Simulation summary

Compound & Symmetry & Theory & Remark & E$_{form}$ [eV per atom] \\
\hline
In$_3$Al$_5$P$_6$Bi$_2$ & R3m & HSE06 hybrid DFT & doubtful: it includes the strain energy of another functional's geometry & -0.33 \\
Al$_2$Rh$_4$NbTi & Pmm2 & DFT (PBEsol) & - & -0.63 \\
NbTiGe & P4/nmm & DFT (PBEsol) & - & -0.57 \\
Ti2MoS5Se & P3m1 & rVV10 & - & -1.13 \\
SnHf$_2$SiO$_8$ & Cmm2 & r2SCAN meta-GGA & - & -2.96 \\
SnSrNaK & F$\bar{4}$3m & RPA@r2SCAN & - & -0.35 \\
Ir$_3$CoTa$_2$ & R$\bar{3}$m & HSE06 hybrid DFT & - & -0.22 \\
Al$_3$BP$_4$ & Pmm2 & HSE06 hybrid DFT & - & -0.52 \\